First-principles data

Task: estimate the r²SCAN+rVV10 result for cubic Cs2AgGdBr6 in Fm-3m, #225.
Answer: ⟨q_Bader⟩(Cs) 0.87 e, ⟨q_Bader⟩(Ag) 0.56 e, ⟨q_Bader⟩(Gd) 1.97 e and ⟨q_Bader⟩(Br) -0.71 e

Task: estimate the r2SCAN meta-GGA result for hexagonal ZrTaGaC in P-6m2, #187.
Answer: ⟨q_Bader⟩(Zr) 1.57 e, ⟨q_Bader⟩(Ta) 1.41 e, ⟨q_Bader⟩(Ga) -0.90 e and ⟨q_Bader⟩(C) -2.07 e

Q: What does r2SCAN meta-GGA give for monoclinic Au3Sn5Sb in P2/m, #10?
A: The ⟨q_Bader⟩(Au) is -0.97 e, the ⟨q_Bader⟩(Sn) is 0.54 e and the ⟨q_Bader⟩(Sb) is 0.23 e.

Task: estimate the r2SCAN meta-GGA result for cubic CaAgZn4 in F-43m, #216.
Answer: ⟨q_Bader⟩(Ca) 1.32 e, ⟨q_Bader⟩(Ag) -0.38 e and ⟨q_Bader⟩(Zn) -0.24 e

Task: estimate the r2SCAN meta-GGA result for cubic YbFe4P12 in Im-3, #204.
Answer: ⟨q_Bader⟩(Yb) 1.58 e, ⟨q_Bader⟩(Fe) 0.30 e and ⟨q_Bader⟩(P) -0.23 e

Task: estimate the r2SCAN meta-GGA result for BeInAlS4 in I-4.
Answer: ⟨q_Bader⟩(Be) 1.68 e, ⟨q_Bader⟩(In) 1.37 e, ⟨q_Bader⟩(Al) 2.34 e and ⟨q_Bader⟩(S) -1.35 e

Task: estimate the r²SCAN+rVV10 result for monoclinic CsSn5Cl11 in C2/m, #12.
Answer: ⟨q_Bader⟩(Cs) 0.88 e, ⟨q_Bader⟩(Sn) 1.33 e and ⟨q_Bader⟩(Cl) -0.69 e

Task: estimate the r²SCAN+U result for NaMgFeF6 in P321.
Answer: ⟨q_Bader⟩(Na) 0.91 e, ⟨q_Bader⟩(Mg) 1.80 e, ⟨q_Bader⟩(Fe) 2.14 e and ⟨q_Bader⟩(F) -0.81 e

Task: estimate the r²SCAN+rVV10 result for Y4PSe2 in R-3m.
Answer: ⟨q_Bader⟩(Y) 1.28 e, ⟨q_Bader⟩(P) -2.03 e and ⟨q_Bader⟩(Se) -1.55 e

Task: estimate the r2SCAN meta-GGA result for orthorhombic La4Ge2N in Cmce, #64.
Answer: ⟨q_Bader⟩(La) 1.45 e, ⟨q_Bader⟩(Ge) -2.00 e and ⟨q_Bader⟩(N) -1.81 e

Task: estimate the r²SCAN+U result for rhombohedral RbNa2CeCl6 in R3, #146.
Answer: ⟨q_Bader⟩(Rb) 0.88 e, ⟨q_Bader⟩(Na) 0.89 e, ⟨q_Bader⟩(Ce) 2.11 e and ⟨q_Bader⟩(Cl) -0.79 e

Task: estimate the r²SCAN+rVV10 result for triclinic C15H16O2S in P-1, #2.
Answer: ⟨q_Bader⟩(C) 0.07 e, ⟨q_Bader⟩(H) 0.07 e, ⟨q_Bader⟩(O) -1.20 e and ⟨q_Bader⟩(S) 0.29 e

Task: estimate the r²SCAN+rVV10 result for C4H4Br4O4Pb3 in Pbcn.
Answer: ⟨q_Bader⟩(Pb) 1.35 e, ⟨q_Bader⟩(H) 0.05 e, ⟨q_Bader⟩(C) 0.83 e, ⟨q_Bader⟩(O) -1.27 e and ⟨q_Bader⟩(Br) -0.63 e

Task: estimate the r²SCAN+rVV10 result for RbCeNiS3 in Cmcm.
Answer: ⟨q_Bader⟩(Rb) 0.82 e, ⟨q_Bader⟩(Ce) 1.90 e, ⟨q_Bader⟩(Ni) 0.53 e and ⟨q_Bader⟩(S) -1.08 e

Q: What does r2SCAN meta-GGA give for CaAg2Al5 in Immm?
A: The ⟨q_Bader⟩(Ca) is 1.41 e, the ⟨q_Bader⟩(Ag) is -2.35 e and the ⟨q_Bader⟩(Al) is 0.66 e.

Q: What does r²SCAN+U give for PdCrTaO6 in P42nm?
A: The ⟨q_Bader⟩(Pd) is 1.58 e, the ⟨q_Bader⟩(Cr) is 1.95 e, the ⟨q_Bader⟩(Ta) is 3.04 e and the ⟨q_Bader⟩(O) is -1.10 e.